Calculated properties

Within HLE16, Cr1 Rb1 S2 [R3m, No. 160] is found to have a largest local magnetic moment (spin contribution) of 3.704 μ_B. GdScO2 [R-3m] (on the lattice of LuScO2) was studied in r2SCAN meta-GGA, where its largest local magnetic moment (spin contribution) equals 6.833 μ_B. Ba4 Co1 Cu1 O6 [C2/m, No. 12] was studied in HISS, where its largest local magnetic moment (spin contribution) equals 1.809 μ_B. Within r2SCAN meta-GGA, Cl3 F1 Rb2 V1 [Immm, No. 71] (+0.8% [001] uniaxial strain) (remark: not the ground state) is found to have a largest local magnetic moment (spin contribution) of 2.408 μ_B, a ΔE vs. the undeformed cell of 0.235 meV per atom and a uniaxial stress σ (positive in tension) of 0.373 GPa.